Comparing methods with experiment: density

α-Hf
- calculated, HSE06 hybrid DFT: 13.03 g/cm³
- calculated, r2SCAN meta-GGA: 13.32 g/cm³
- calculated, DFT (PBE): 13.2 g/cm³
- experiment: 13.31 g/cm³ (hcp)
- experiment: 13.3 g/cm³ (α)

periclase (MgO)
- calculated, DFT (PBE): 3.48 g/cm³
- calculated, r2SCAN meta-GGA: 3.602 g/cm³
- calculated, DFT-LDA: 3.713 g/cm³
- experiment: 3.56 g/cm³ (periclase, listed as specific gravity)
- experiment: 3.58 g/cm³ (Irtran 5)
- experiment: 3.5 g/cm³ (theoretical density)
- experiment: 3.6 g/cm³ (periclase, 298 K)

CsSCN (Pnma)
- calculated, DFT (PBEsol): 3.096 g/cm³
- calculated, r2SCAN meta-GGA: 2.97 g/cm³
- calculated, r²SCAN+rVV10: 3.12 g/cm³
- experiment: 2.98 g/cm³ (orthorhombic)

ikunolite (Bi4S3) (R-3m)
- calculated, r2SCAN meta-GGA: 7.32 g/cm³
- calculated, optB86b-vdW: 7.83 g/cm³
- calculated, DFT (PBEsol): 8.081 g/cm³
- experiment: 7.97 g/cm³ (ikunolite)

tetragonal LaC2
- calculated, DFT (PBE): 5.275 g/cm³
- calculated, DFT (PBEsol): 5.476 g/cm³
- calculated, r2SCAN meta-GGA: 5.26 g/cm³
- experiment: 5290 kg/m³, or 5.29 g/cm³ (CaC2 type)

kumtyubeite (Ca5Si2O8F2)
- calculated, r2SCAN meta-GGA: 2.92 g/cm³
- experiment: 2.92 g/cm³ (reinhardbraunsite (humite group), P2_1/b, synthetic F end member)

CaZrO3 (Pnma)
- calculated, r2SCAN meta-GGA: 4.288 g/cm³
- calculated, DFT-LDA: 4.793 g/cm³
- experiment: 4.621 g/cm³ (perovskite type, X-ray cell volume)

CsBiSiS4 (P21/c)
- calculated, r²SCAN+rVV10: 4.24 g/cm³
- calculated, r2SCAN meta-GGA: 4.05 g/cm³
- experiment: 4.225 g/cm³ (monoclinic, 153 K, from X-ray cell)

PuGe3 (Pm-3m)
- calculated, r2SCAN meta-GGA: 9.94 g/cm³
- experiment: 10.07 g/cm³ (AuCu3 type, X-ray)

Ce2SiS5 (P21/c)
- calculated, r2SCAN meta-GGA: 4.23 g/cm³
- experiment: 4.28 g/cm³ (monoclinic, X-ray density)

SrSn (Cmcm)
- calculated, DFT (PBEsol): 5.087 g/cm³
- calculated, DFT (PBE): 4.85 g/cm³
- calculated, r2SCAN meta-GGA: 4.91 g/cm³
- experiment: 5.02 g/cm³ (CrB type, X-ray diffraction)

rock-salt RaSe (Fm-3m)
- calculated, r2SCAN meta-GGA: 6.311 g/cm³
- calculated, r²SCAN+rVV10: 6.43 g/cm³
- experiment: 6.43 g/cm³